Simulation summary

| Compound | Symmetry | Case | Functional | Thickness for OD 3 at 193 nm [nm] | Real part of the film's complex refractive index at 193 nm | k_film(193 nm) |
|---|---|---|---|---|---|---|
| NbNi2Zn | Fm-3m | gap: HSE06 | r2SCAN, with independent particles | 60 | 1.44 | 1.84 |
| WFe2B2 | P4/mbm | gap: HSE06 | r2SCAN, with independent particles | 50 | 2.12 | 2.10 |
| LaPtO | Cmcm | gap: HSE06 | r2SCAN, with independent particles | 78 | 1.74 | 1.37 |
| Nb2IrAl3 | P6_3/mmc | gap: HSE06 | PBEsol, with independent particles | 51 | 1.90 | 2.07 |
| W5Mo4Re3C12 | Amm2 | gap: HSE06 | r2SCAN, with independent particles | 44 | 2.93 | 2.30 |
| YPtCu | Pnma | gap: HSE06 | r2SCAN, with independent particles | 62 | 1.16 | 1.79 |
| W2MoB3 | Cmcm | gap: HSE06 | r2SCAN+D4, with independent particles | 38 | 2.16 | 2.71 |
| Sc3PtAu2Si2Sb | Imm2 | gap: HSE06 | r2SCAN with the gap of HSE06, with independent particles | 54 | 1.82 | 1.97 |